| crystal | space group | method | formation energy [eV per atom] |
|---|---|---|---|
| orthorhombic K₂Pd₃S₄ | Fddd, orthorhombic | GGA-PBE | -0.7 |
| ilmenite cadmium metastannate | R3̄, rhombohedral | r2SCANh | -1.6 |
| HfTa2O6F2 | Cm | r²SCAN | -3.4 |
| rhombohedral KRuO₃ | R3̄, rhombohedral | r²SCAN | -1.3 |